First-principles data

InGaTiF6 (C2) by r2SCAN+U => DOS effective mass m*_DOS (holes) 1.7 m_0, N_V (300 K) 5.4e+19 cm⁻³, energy offset between the first and second valence bands 1.69 eV
FeAs2O (Pmc21) by r2SCAN+rVV10 => DOS effective mass m*_DOS (holes) 5.6 m_0, N_V (300 K) 3.3e+20 cm⁻³, energy separation to the next valence band of the same spin 0.02 eV
CuTiPS5 (P-1) by r2SCAN+rVV10 => DOS effective mass m*_DOS (holes) 5.3 m_0, N_V (300 K) 3e+20 cm⁻³, energy offset between the first and second valence bands 0.00 eV
Cu(OH)F (P2_1/c) by r2SCAN+rVV10 => DOS effective mass m*_DOS (holes) 7.2 m_0, N_V (300 K) 4.8e+20 cm⁻³, energy separation to the next valence band of the same spin 0.01 eV
C7H6ClN5Zn (P2_1/c) by r2SCAN+rVV10 => DOS effective mass m*_DOS (holes) 16 m_0, N_V (300 K) 1.6e+21 cm⁻³, energy offset between the first and second valence bands 0.00 eV
ZrTeSe4 (C2/m) by r2SCAN+rVV10 => DOS effective mass m*_DOS (holes) 0.25 m_0, N_V (300 K) 3.2e+18 cm⁻³, energy offset between the first and second valence bands 0.79 eV
C7H6AgNO2 (Pna2_1) by r2SCAN+rVV10 => DOS effective mass m*_DOS (holes) 2.4 m_0, N_V (300 K) 9.4e+19 cm⁻³, energy offset between the first and second valence bands 0.00 eV
PbTcO4F (C2/m) by r2SCAN+rVV10 => DOS effective mass m*_DOS (holes) 2.1 m_0, N_V (300 K) 7.7e+19 cm⁻³, energy offset between the first and second valence bands 0.73 eV
CuPO3F·2H2O (P2_1/c) by r2SCAN+rVV10 => DOS effective mass m*_DOS (holes) 8.6 m_0, N_V (300 K) 6.4e+20 cm⁻³, energy separation to the next valence band of the same spin 0.00 eV
PbCdI4 (C2/m) by r2SCAN+rVV10 => DOS effective mass m*_DOS (holes) 1.2 m_0, N_V (300 K) 3.3e+19 cm⁻³, energy offset between the first and second valence bands 0.51 eV
NaCrGeS3 (P2_1/m) by r2SCAN+rVV10 => DOS effective mass m*_DOS (holes) 1.9 m_0, N_V (300 K) 6.8e+19 cm⁻³, energy separation to the next valence band of the same spin 0.18 eV
MnSiS4 (C2/m) by r2SCAN+rVV10 => DOS effective mass m*_DOS (holes) 1.1 m_0, N_V (300 K) 2.8e+19 cm⁻³, energy separation to the next valence band of the same spin 0.03 eV
MnSnCl4 (Pmn2_1) by r2SCAN+U+rVV10 => DOS effective mass m*_DOS (holes) 5.4 m_0, N_V (300 K) 3.1e+20 cm⁻³, energy separation to the next valence band of the same spin 0.00 eV
SbP5 (Cm) by r2SCAN+rVV10 => DOS effective mass m*_DOS (holes) 3.2 m_0, N_V (300 K) 1.4e+20 cm⁻³, energy offset between the first and second valence bands 0.57 eV
MgGeS3 (P2_1/c) by r2SCAN+rVV10 => DOS effective mass m*_DOS (holes) 2.2 m_0, N_V (300 K) 8.2e+19 cm⁻³, energy offset between the first and second valence bands 0.18 eV
Zn2P2S6 (P-1) by r2SCAN+rVV10 => DOS effective mass m*_DOS (holes) 1.6 m_0, N_V (300 K) 5.1e+19 cm⁻³, energy offset between the first and second valence bands 0.38 eV